Computed values

compound	space group	system	method	remark	result
hexagonal CuLaSb	P-6m2	-	BEEF-vdW	-	density of states within about 0.2 eV of the Fermi level 0.869 states/eV per atom; mean Fermi velocity 2.859 10⁵ m/s; Drude plasma energy (mean over directions) 3.085 eV; Drude plasma energy (in the basal plane) 3.233 eV; Drude plasma energy (along c) 2.766 eV; resistivity times mean free path, ρλ (mean over directions) 17.78 10⁻¹⁶ Ω m²
tetragonal Ga3SiSr	I4mm	on the lattice of SrAl3Si	HSE06	doubtful	density of states within about 0.2 eV of the Fermi level 0.241 states/eV per atom